Simulation summary

Al₂Au₃Cu (Pmc2₁) by r²SCAN -> crystal density 12.57 g/cm^3, energy above the convex hull of competing phases 58 meV per atom, cohesive energy per atom 3.82 eV/atom, electronic density of states at the Fermi level N(E_F) 0.27 per eV per atom
SnGa₄In₂ZnN₈ (P-4) by r²SCAN -> crystal density 6.48 g/cm^3, energy above the convex hull of competing phases 55 meV per atom, cohesive energy per atom 4.02 eV/atom